Calculated properties

V4W4Cr (space group I4/mmm)
functional: DFT-r2SCAN
C11: 407 GPa
C12: 184 GPa
C13: 180 GPa
C33: 410 GPa
C44: 55.4 GPa
C66: 46.2 GPa

Pt4Pd2Mg (space group C2/m, monoclinic)
functional: DFT-r2SCAN
C11: 306 GPa
C12: 182 GPa
C13: 137 GPa
C22: 271 GPa
C23: 164 GPa
C33: 305 GPa

RuBa2H6 (space group Fm-3m, cubic)
functional: DFT-r2SCAN
C11: 84.6 GPa
C12: 24.5 GPa
C44: 18.6 GPa

Ag3PdCa4 (space group P4/mmm, tetragonal)
functional: DFT-r2SCAN
C11: 69.2 GPa
C12: 30.8 GPa
C13: 34.4 GPa
C33: 60.8 GPa
C44: 21.8 GPa
C66: 20.8 GPa

Re3NiLa5O16 (space group P-1, triclinic)
functional: r2SCAN+U
C45: 5.4 GPa
C46: 3.5 GPa
C56: 3.8 GPa

BiCaO3 (space group P2_1/c, monoclinic)
functional: DFT-r2SCAN
C46: -2.7 GPa

PtCo2Nb2 (space group P4/mbm, tetragonal)
functional: DFT-r2SCAN
C11: 363 GPa
C12: 141 GPa
C13: 173 GPa
C33: 319 GPa
C44: 117 GPa
C66: 130 GPa

IrFe (space group C2/m, monoclinic)
functional: DFT-r2SCAN
C11: 378 GPa
C12: 133 GPa
C13: 166 GPa
C22: 413 GPa
C23: 205 GPa
C33: 377 GPa

PdC10N2H10Cl6 (space group P-1, triclinic)
functional: r2SCAN+rVV10
C24: 9.8 GPa
C25: 0.6 GPa
C26: 6.6 GPa
C34: 3.7 GPa
C35: -3.8 GPa
C36: 0.6 GPa

Ti2ZrB6 (space group P6/mmm, hexagonal)
functional: DFT-r2SCAN
C11: 633 GPa
C12: 60.2 GPa
C13: 111 GPa
C33: 450 GPa
C44: 251 GPa

CuLaGe (space group P-6m2, hexagonal)
functional: DFT-r2SCAN
C11: 163 GPa
C12: 64.1 GPa
C13: 40.4 GPa
C33: 138 GPa
C44: 36.7 GPa

La6GeP2Te3 (space group C2/m, monoclinic)
functional: r2SCAN+rVV10
C46: -10.1 GPa